Simulation summary

- low-density a-InGaZnO4 model with ρ = 4.75 g·cm⁻³, O atom (bonded to 1 Ga and 2 Zn; 3.45 Å from the defect) at interstitial H (charge +1; as a hydroxyl; nearest metals Zn at 2.4 Å, Zn at 2.4 Å, Ga at 2.7 Å, In at 2.9 Å and Zn at 3.4 Å): HSE06 on r2SCAN geometries (remark: such values missed their lab check; a learned potential made the glass) oxygen-17 quadrupolar coupling C_Q 4.93 MHz
- glassy Ga2O3, O atom (bonded to 2 Ga at 1.77 to 1.80 Å), quenched sample no. 1, free of defects: LAK on r2SCAN geometries (remark: such values missed their lab check; a learned potential made the glass) oxygen-17 quadrupolar coupling C_Q -6.94 MHz